{"compound": "clean rutile SnO2(110) slab", "system": "ordered monolayer of the phosphonic acid C10H6F17O3P (R-PO(OH)2 → RPO3H* + H*, R = 1H,1H,2H,2H-perfluorodecyl, H* on a surface anion)", "method": "BEEF-vdW on rev-vdW-DF2 geometries", "remark": "not checked against measurements; sensitive to the slab's thickness; a small difference, which magnifies errors; at one density or more, protons moved, so the layer isn't quite the equation's product", "differential reaction energy per molecule from 1.86 to 2.33 molecules/nm² (negative = favorable) [eV]": -4.2}